ordered Mg₀.₅Zn₀.₅Ag (Fm-3m, cubic) was studied in vdW-DF-cx, where its calculated bandgap energy equals 0.00 eV.